free-standing Hf0.5Zr0.5O2 slab (parent phase: monoclinic P21/c, orientation: (001), cation layers: 6), Hf and Zr in alternate planes, at +1.5% biaxial strain, bare
functional: LDA on r²SCAN+rVV10 geometries
remark: not checked against measurements
specific surface energy (mean of both faces, relative to the equally strained crystal): 1.92 J/m^2
energy above the unstrained bulk P21/c phase: 588.6 meV per cation
energy of the corresponding bulk at the same strain with respect to unstrained monoclinic (P21/c) bulk: 41.2 meV per cation
unsigned vacuum potential jump ΔV_vac between opposite faces: 0.07 eV

free-standing ZrO2 slab (parent phase: monoclinic P21/c, orientation: (110), cation layers: 8), 1×2 cell, bare
functional: one-shot HSE06 on r²SCAN+rVV10 orbitals and geometries
remark: not checked against measurements
specific surface energy (mean of both faces): 1.37 J/m^2
energy above the bulk monoclinic (P21/c) polymorph: 412.2 meV per cation

freestanding HfO2 membrane with (101) faces and 5 cation layers, derived from the tetragonal P42/nmc polymorph, indexed on a 3.6 × 3.6 × 5.2 Å cell, with 3 H2O taken up on each face per 45 Å² cell
functional: PBEsol on r²SCAN+rVV10 geometries
remark: the same calculation in r2SCAN+rVV10 missed its lab check; it may have no barrier to the lower form; only metastable
specific surface energy (mean of both faces, relative to the crystal and free H2O at 0 K): -0.09 J/m^2
reaction energy per H2O taken up by the bare film (negative if exothermic): -1.234 eV

a free-standing (100) film of 6 cation layers cut from rock salt (Fm-3m) GaN, bare
functional: PBEsol on r²SCAN+rVV10 geometries
remark: not checked against measurements
specific surface energy (mean of both faces): 1.05 J/m^2
excess energy over wurtzite bulk (P63mc): 1066.9 meV per cation
energy of the crystal that it was cut from relative to the bulk wurtzite (P63mc) phase: 873.2 meV per cation
unsigned vacuum potential jump ΔV_vac between opposite faces: 0.00 eV

a free-standing (01-12) film of 8 cation layers cut from α (corundum, R-3c) Al2O3, indexed on a 4.8 × 4.8 × 13.0 Å cell, in-plane lattice relaxed, with areas as cut, bare
functional: LDA on r²SCAN+rVV10 geometries
remark: not checked against measurements
specific surface energy (mean of both faces): 2.02 J/m^2
energy relative to the bulk α (corundum, R-3c) phase: 383.9 meV per cation
unsigned vacuum potential jump ΔV_vac between opposite faces: 0.00 eV

a free-standing (101) film of 6 cation layers cut from anatase (I41/amd) TiO2, bare
functional: PBEsol in Quantum ESPRESSO on r²SCAN+rVV10 geometries
remark: not checked against measurements
specific surface energy (mean of both faces): 0.62 J/m^2

CuAl2 (111) surface in No. 140, outer planes as cut: Al/Cu2/Al/Al2 at depths of 0.0/0.2/0.4/1.0 Å, axes: 6.0 × 6.0 × 4.9 Å
functional: rev-vdW-DF2
remark: not checked against measurements
specific surface energy (at mid-range chemical potentials): 1.35 J/m^2
specific surface energy (Al-poor limit): 1.34 J/m^2
specific surface energy (Al-rich limit): 1.36 J/m^2